{"compound": "IrRu5", "space_group": "Cmmm", "system": "-1% biaxial strain in the (001) plane", "method": "TM", "calculated VBM–CBM gap [eV]": 0.00}